* Bi<sub>3</sub>KMg<sub>2</sub>Zn<sub>2</sub> in R-3m: r2SCAN a 4.625 Å, lattice constant c 39.05 Å, density 5.822 g/cm³, mean distance to the closest neighbouring atom 2.905 Å
* GeN<sub>2</sub>Ti<sub>4</sub> in Cmcm: mBEEF D(E) averaged from about 0.4 eV below to about 0.4 eV above E<sub>F</sub> 0.484 states/eV per atom
* C<sub>4</sub>CoFeMn<sub>2</sub> in I-4, uniaxial [001] strain of -3.6%, laterally clamped: PBEsol magnetization M 0.13 μ_B/atom
* MnNiSb<sub>2</sub> in P-3m1: HSE06 (remark: not the ground state) volume per atom 20.3 Å3/atom
* Ag<sub>2</sub>Hf<sub>5</sub>Ta in P-4m2, +1.2% axial strain in the [001] direction: r2SCAN a 5.419 Å, lattice constant c 5.466 Å, density 13.34 g/cm³, mean distance to the closest neighbouring atom 2.781 Å, shortest Ta–X distance (X in the first shell) 2.733 Å, longest center-to-vertex distance in the Ta coordination polyhedron 3.302 Å
* Ca<sub>2</sub>GaIrO<sub>6</sub> in C2/m, (010)-plane biaxial strain: -0.75%: MACE-MPA-0 (machine-learned potential) strain energy per atom 1.055 meV per atom, average in-plane stress (σ<sub>xx</sub> + σ<sub>yy</sub>)/2 (tensile > 0) -1.937 GPa
* Br<sub>2</sub>ClHK<sub>4</sub> in P2/m: PBEsol (remark: without LO-TO splitting) highest phonon wavenumber at q = 0 (without LO–TO splitting) 467 cm⁻¹
* In3Bi6SbAs2 in C2/m: PET-MAD-S 1.6 (machine-learned potential) Hill-averaged shear modulus G<sub>H</sub> 18.88 GPa, E<sub>Hill</sub> 50.03 GPa, Poisson's ratio (Hill) 0.325, polycrystalline longitudinal sound velocity 2.896 km/s, polycrystalline transverse sound velocity 1.475 km/s, elastic Debye temperature θ<sub>D</sub> 158.7 K
* Ni<sub>3</sub>V<sub>4</sub> in P6/mmm: BEEF-vdW volume per atom 12.3 Å3/atom
* Ni<sub>5</sub>Te<sub>8</sub> in C2/m: PET-OMat-S (machine-learned potential) volume per atom 21.5 Å3/atom
* Al<sub>2</sub>MgSiZn in I4mm, +3% axial strain in the [110] direction: TASK power reflection coefficient at 589 nm 38.26 %, index of refraction n for 589 nm light 3.859, absorption index k at 589 nm 1.180, index of refraction n for 193 nm light 0.568, absorption index k at 193 nm 2.478
* Mg<sub>6</sub>O<sub>8</sub>Pb in Fm-3m: r2SCAN Poisson's ratio (Hill) 0.221, polycrystalline longitudinal sound velocity 7.154 km/s, polycrystalline transverse sound velocity 4.281 km/s, elastic Debye temperature θ<sub>D</sub> 642.0 K
* AgNa2VSe4 in I-42m: LDA conduction-band effective mass 1.10 m₀
* Ge<sub>2</sub>P<sub>2</sub>Sr in R-3m, +0.75% axial strain in the [0001] direction: r²SCAN+rVV10 ⟨ε<sub>⊥</sub>⟩ -0.134 %
* Cd<sub>3</sub>MgS<sub>2</sub>Se<sub>2</sub> in R3m: PET-OMat-S (machine-learned potential) E<sub>form</sub> -0.80 eV per atom
* zincblende CoN, +2% biaxial (110) strain at constant perpendicular cell length: HSE06 calculated band gap 0.00 eV
* Cs2SiF6 in Fm-3m: PBEsol calculated lowest direct band-gap energy E<sub>dir</sub> 7.234 eV
* Ba<sub>3</sub>O<sub>9</sub>ScSn<sub>2</sub> in P-3m1: PBEsol D(E) averaged from about 0.4 eV below to about 0.4 eV above E<sub>F</sub> 0.611 states/eV per atom
* CoNi<sub>2</sub>PtSi<sub>8</sub> in R-3m, 6 GPa: r2SCAN a 3.800 Å, lattice constant c 37.82 Å, density 6.279 g/cm³, mean distance to the closest neighbouring atom 2.280 Å
* FeMnPtTi in Pmmm: r²SCAN+SOC (remark: doubtful) magnetization M 1.21 μ_B/atom
* Ta<sub>2</sub>V in I4/mmm: r2SCAN elastic stiffness coefficient c<sub>13</sub> 161.0 GPa, elastic stiffness coefficient c<sub>33</sub> 273.5 GPa, elastic stiffness coefficient c<sub>44</sub> 49.95 GPa, Poisson's ratio (Hill) 0.381, polycrystalline longitudinal sound velocity 4.373 km/s, polycrystalline transverse sound velocity 1.920 km/s
* bcc Sn, 1.5 GPa: r2SCAN D(E) averaged from about 0.2 eV below to about 0.2 eV above E<sub>F</sub> 0.540 states/eV per atom, average band velocity magnitude at E<sub>F</sub> 15.81 10⁵ m/s
* AgF<sub>6</sub>Li<sub>3</sub> in R3: SevenNet-0 (machine-learned potential) compression modulus 50 GPa
* GaMn<sub>2</sub>Nb in Fm-3m, ↑↓↑↓ spin stacking of (110) planes: LDA+SOC magnetization M 0.00 μ_B/atom
* Co<sub>2</sub>GaIr<sub>2</sub>Mn<sub>2</sub>Si in P-4m2: r2SCAN (remark: doubtful: it includes the strain energy of another functional's geometry) E<sub>form</sub> -0.52 eV per atom
* CrO<sub>6</sub>Sr<sub>2</sub>Ta in P4/mcc: PBEsol+SOC (remark: not the ground state) largest single-site spin moment (m<sub>max</sub>) 2.661 Bohr magnetons, largest orbital moment magnitude on any atom 0.051 Bohr magnetons
* HfLi<sub>4</sub>Zn in F-43m: r2SCAN a 7.262 Å, density 4.712 g/cm³, mean distance to the closest neighbouring atom 2.696 Å
* AlAs<sub>7</sub>Ga<sub>2</sub>In<sub>4</sub> in C2, +1.6% biaxial (001) strain at constant perpendicular cell length: PBEsol strain energy per atom 5.146 meV per atom, average in-plane stress (σ<sub>xx</sub> + σ<sub>yy</sub>)/2 (tensile > 0) 2.089 GPa
* Rh<sub>3</sub>SbZn<sub>2</sub> in P-3m1: PET-MAD-S 1.6 (machine-learned potential) (remark: without LO-TO splitting) highest phonon wavenumber at q = 0 (without LO–TO splitting) 199 cm⁻¹
* SSe<sub>3</sub>TaV in P3m1: PBEsol+DMFT largest screened d-shell local moment in the paramagnetic phase 0.655 Bohr magnetons, maximum equal-time d-shell moment 1.969 Bohr magnetons, ratio of the quasiparticle effective mass to the band mass 1.476
* LiSr2AgP2 in P-6m2: r2SCAN E<sub>form</sub> -1.02 eV per atom
* CrPd<sub>9</sub>Sc<sub>2</sub> in P4/mmm: PBEsol E<sub>form</sub> -0.58 eV per atom